crystal; space group; case; functional; remark; static k value; measured
TiO2-II; -; (001) biaxial strain, ε = -0.5%; GGA-PBEsol; -; 66.9; unstrained TiO2 (phase not stated): static permittivity = 85 (at 1 MHz)
Ga4AlP4As; Imm2; +1.6% biaxial strain in the (010) plane; r2SCAN meta-GGA; -; 11.7; -
Mg2SiO4; I-42d; -; r²SCAN+D3(BJ)-ATM; -; 9.0; Mg2SiO4 (forsterite, Pnma): static permittivity = 6.2 (at 1 MHz)
Au2Cs3Br; P4/mmm; -; r2SCAN meta-GGA; -; 7.9; -
cubic Hf3N4; -; uniaxial strain ε = +3% along [110]; GGA-PBEsol; doubtful; 39.7; Hf3N4 (amorphous): static permittivity = 30 (film, grown by atomic layer deposition)
GaYCO; R-3m; -; GGA-PBEsol; -; 20.4; -
Al3GaO6; Pc; +2% uniaxial strain along [010], other dimensions held; r2SCAN meta-GGA; -; 13.3; -
AlGaAs2; Pmm2; cell parameters taken from GaAlP2; r2SCAN meta-GGA; -; 10.6; -
Ruddlesden–Popper antiperovskite Li7O2Br3; -; -; r²SCAN+D4; -; 11.8; -
Zn5MgSe6; P3m1; -; GGA-PBEsol; -; 9.8; -
ZrHfO4; Pmn21; uniaxial strain ε = +1.5% along [100]; GGA-PBEsol; -; 27.3; Hf0.5Zr0.5O2 (alloy, Pca21): static permittivity = 33.66 (at 100 kHz, 12 nm ALD ferroelectric film between TiN electrodes, annealed at 500 °C, from butterfly-shaped voltage sweep, capacitance-voltage)
Sn3GeO8; P-4m2; (110) biaxial strain, ε = -2%; r²SCAN+D3(BJ)-ATM; -; 15.3; -
SnMgF6; Fm-3m; P = 4 GPa; r2SCAN meta-GGA; -; 4.5; -
KLi2I3; P-4m2; P = 4 GPa; r2SCAN meta-GGA; -; 5.1; -
gahnite (Al2ZnO4); -; -; r2SCAN meta-GGA; -; 8.6; static permittivity = 8.5 (spinel, ceramic, at microwave frequency)
AuNaRb3ICl2; Pm; -; r²SCAN+D3(BJ)-ATM; -; 7.0; -
Pb2H2O2ClBr; P3m1; -; r2SCAN meta-GGA; -; 17.9; -
CdSiN2; I-42d; (001) biaxial strain, ε = -2.4%; r2SCAN meta-GGA; -; 10.2; -
BaSiP2O8; C2/m; P = 6 GPa; r²SCAN+D4; -; 7.2; -
ScLuSe2O6F2; Pm; -; GGA-PBEsol; -; 10.2; -
PdLiKCl6; P312; (11-20) biaxial strain, ε = -0.8%; r2SCAN meta-GGA; -; 5.8; -
B6NP5; P3m1; -; GGA-PBEsol; doubtful; 10.6; -
CaWO4; I41/a; +0.75% shear strain between [001] and [110]; r2SCAN meta-GGA; -; 10.3; unstrained CaWO4 (I41/a): static permittivity = 10 (ceramic, microwave frequency)
cubic ZnO2; -; (001) biaxial strain, ε = -4.5%; r2SCAN meta-GGA; -; 10.7; -